First-principles data

## scandium aluminate perovskite (No. 62), Hf substitutional on Sc (HfSc), 1 in 8
DFT (PBE) results
remark: doubtful
net spin moment of the cell: 0.000 μB
largest spin moment on one atom: 0.000 μB

## Hf2ZrSe6 (P-3m1), Bi substituting for Zr, 1 in 4
DFT (PBE) results
remark: doubtful
net spin moment of the cell: 0.000 μB
largest spin moment on one atom: 0.000 μB

## In3GaO6 (No. 146), neutral In vacancy (VIn) (site 3 of 3), 40-atom cell
DFT-LDA results
net spin moment of the cell: 3 μB
largest spin moment on one atom: 0.501 μB

## alpha-cristobalite GeO2 (P41212), Al substituting for Ge, 1 in 8
DFT (PBE) results
net spin moment of the cell: 1 μB
largest spin moment on one atom: 0.122 μB

## Ti4AlN3 (No. 194), Ge substitutional on Al (GeAl), 25% Ge
DFT-LDA results
remark: doubtful
net spin moment of the cell: 0.008 μB
largest spin moment on one atom: 0.001 μB

## InPS4 (I-4), neutral H interstitial, 30-atom cell
DFT (PBEsol) results
remark: doubtful: the moment doesn't fit the electron count, so bands are partly filled on this k-mesh
net spin moment of the cell: 0.778 μB
largest spin moment on one atom: 0.164 μB

## GaAlP2 (P-4m2), neutral Ga vacancy, 32-atom cell
DFT (PBE) results
remark: doubtful: the moment doesn't fit the electron count, so bands are partly filled on this k-mesh
net spin moment of the cell: 1.889 μB
largest spin moment on one atom: 0.169 μB

## carbon (C) (No. 227), P at a substitutional site (PC), 1 in 32
r2SCAN meta-GGA results
remark: doubtful
net spin moment of the cell: 0.161 μB
largest spin moment on one atom: 0.014 μB

## manganese selenide (MnSe) (No. 166), I substitutional on Se (ISe), 1 in 14
PBE+U results
remark: doubtful
net spin moment of the cell: 0.002 μB
largest spin moment on one atom: 4.465 μB

## LiPt2S3 (No. 166), Co substitutional on Pt (CoPt) (4-fold site), 25% Co
AM05 results
net spin moment of the cell: 1 μB
largest spin moment on one atom: 0.940 μB

## NaMgBO3 (No. 15), Ge substitutional on B (GeB), 1 in 6
PBE+D3 results
net spin moment of the cell: 1 μB
largest spin moment on one atom: 0.670 μB

## titanium trisulfide (TiS3) (No. 11), Cl substitutional on S (ClS) (site 3 of 3), under +0.75% of biaxial strain in the (001) plane, 4.17% Cl
DFT-LDA results
remark: doubtful
net spin moment of the cell: 0.138 μB
largest spin moment on one atom: 0.060 μB

## Hf2ZrMoO8 (No. 38), neutral O vacancy (VO) (site 4 of 6), 24-atom cell
DFT (PBE) results
net spin moment of the cell: 6 μB
largest spin moment on one atom: 2.495 μB

## In2GaP3 (No. 156), neutral interstitial P (P_i), 24-atom cell
DFT (PBE) results
remark: doubtful
net spin moment of the cell: 0.109 μB
largest spin moment on one atom: 0.019 μB

## bismuth telluroiodide (BiTeI), Si substitutional on Bi (SiBi) in a sheet, under +0.75% of biaxial strain in its plane, 8.33% Si
PBE+D3(BJ) results
net spin moment of the cell: 1 μB
largest spin moment on one atom: 0.349 μB

## WMoTe4 (P-6m2), Sc substituting for Mo, 1 in 4
rev-vdW-DF2 results
remark: doubtful: the moment doesn't fit the electron count, so bands are partly filled on this k-mesh
net spin moment of the cell: 0.870 μB
largest spin moment on one atom: 0.174 μB

## cobalt antimony sulfide (CoSbS) (No. 198), neutral Sb vacancy (VSb), 24-atom cell
r2SCAN meta-GGA results
net spin moment of the cell: 3 μB
largest spin moment on one atom: 0.867 μB

## PbSnSeTe (No. 160), neutral Te vacancy (VTe), 28-atom cell
revTPSS results
net spin moment of the cell: 0.000 μB
largest spin moment on one atom: 0.000 μB

## MnO2 (P42nm), Cl substituting for O, 1 in 24
PW91 results
remark: doubtful: the moment doesn't fit the electron count, so bands are partly filled on this k-mesh
net spin moment of the cell: 0.505 μB
largest spin moment on one atom: 2.751 μB

## CdPtF6 (No. 148), In substitutional on Cd (InCd), 1 in 4
LAK results
remark: doubtful
net spin moment of the cell: 1 μB

## CsInMoWO8 (P3m1), neutral Cs interstitial, 36-atom cell
r²SCAN+rVV10 results
net spin moment of the cell: 1 μB
largest spin moment on one atom: 0.131 μB

## GaAl2PAs2 (No. 6), neutral H interstitial defect (H_i), 24-atom cell
PBE+D3(BJ) results
remark: doubtful
net spin moment of the cell: 0.204 μB
largest spin moment on one atom: 0.026 μB

## Si5Ge3 (No. 215), In substitutional on Si (InSi) (next to 4 Si), 20% In
DFT (PBEsol) results
remark: doubtful
net spin moment of the cell: 0.305 μB
largest spin moment on one atom: 0.026 μB

## thallium(I) oxide (Tl2O), neutral Tl vacancy (VTl) in a sheet, 36-atom cell
DFT (PBEsol) results
remark: doubtful
net spin moment of the cell: 0.000 μB
largest spin moment on one atom: 0.000 μB